Crystal & Space group & Method & Result \\
\hline
scandium platinum gallium silicide (ScPtGaSi) & Cmc2$_{1}$, orthorhombic & DFT (r2SCAN) & mean interband ε″ (800–2500 nm) 23 \\
Co3In2S2 & R-3m & DFT (r2SCAN) & Co 3d contribution to N(E$_{F}$) in states per eV per Co atom 0.11; In 5s contribution to N(E$_{F}$) in states per eV per In atom 0.003; In 5p contribution to N(E$_{F}$) in states per eV per In atom 0.022; S 3p contribution to N(E$_{F}$) in states per eV per S atom 0.033 \\
CsLi2LaI6 & R-3 & r²SCAN+rVV10 & electron effective mass for density of states calculations 40 m₀; CB effective density of states at 300 K 6.3e+21 per cm³; E$_{CB2}$ − E$_{CB1}$ 0.02 eV; effective mass (holes) 2.4 m₀; density of states effective mass of holes 5.2 m₀; valence band effective density of states N$_{v}$ at 300 K 3e+20 per cm³ \\
Mg$_{10}$Zn$_{3}$Ga$_{3}$ intermetallic & P$\bar{6}$2m, hexagonal & DFT (r2SCAN) & zinc 3d occupation number per atom 10; band center ε_3d − E$_{F}$ of occupied Zn states -7.67 eV; gallium 4s occupation number per atom 1.7; band center ε_4s − E$_{F}$ of occupied Ga states -6.42 eV; gallium 4p occupation number per atom 3.7; band center ε_4p − E$_{F}$ of occupied Ga states -2.58 eV \\
K$_{3}$TaPo$_{4}$ & I$\bar{4}$3m, cubic & r²SCAN+rVV10 & crystal binding energy relative to isolated atoms 3.29 eV/atom; density 5.89 g/cm^3; heat of formation with spin-orbit effects included -0.604 eV/atom \\
plutonium titanium oxide (Pu$_{2}$Ti$_{2}$O$_{7}$) & C2/m, monoclinic & DFT (r2SCAN) & ΔE$_{f}$ -3.39 eV/atom \\
ZrCoSn intermetallic & P$\bar{6}$2m, hexagonal & DFT (r2SCAN) & tin 5p occupation number per atom 3.0; band center ε_5p − E$_{F}$ of occupied Sn states -3.45 eV \\
TiNiZn$_{3}$ intermetallic & Pm$\bar{3}$m, cubic & DFT (r2SCAN) & Ti 3d contribution to N(E$_{F}$) in states per eV per Ti atom 1.02; Ni 3d contribution to N(E$_{F}$) in states per eV per Ni atom 0.44; Zn 3d contribution to N(E$_{F}$) in states per eV per Zn atom 0.010 \\